First-principles data

With PBEsol, we obtain for P3Se2S (P-3m1) a formation enthalpy of 0.2 eV atom⁻¹. With r2SCAN, we obtain for Pt6AgIn (P4/mmm) (+1% (110) biaxial strain) an average volume per atom of 16 Å³/atom. Calculations on Ge2SnN4 (Pm) with PET-OMat-S (machine-learned potential) yield a lowest zone-centre optic mode frequency (negative when imaginary) of -60.18 1/cm. With r2SCAN, we obtain for CoNiGeSi (P4mm) (remark: doubtful) a density of states N(E) averaged over approximately EF ± 0.2 eV of 0.467 states/eV per atom.